DFT results

[HSE06-D3(BJ)//r2SCAN+rVV10] hydroxylated (101) surface of α-cristobalite SiO₂, 4.9 OH nm⁻², all single silanols, reaction O-VOCl2* + H → O-VOCl* + HCl (ligand's removal by a hydrogen atom; following O-H* + VOCl3 → O-VOCl2* + HCl; the grafted V is bonded to one O of the surface), in-plane supercell area 1.63 nm² (remark: not checked against measurements): adsorption energy before reaction (negative if bound) = -0.01 eV, reaction energy (from the separated reactants to the separated products) = -1.87 eV, reaction energy (from the separated reactants to the adsorbed products, before desorption) = -2.21 eV, desorption energy of the gaseous product = 0.34 eV